Calculated properties

BLYP gives ZrCl$_{3}$ [P6$_{3}$/mcm, No. 193] (remark: it relaxed far from the starting structure) a Zr spin moment of 0.00 μB.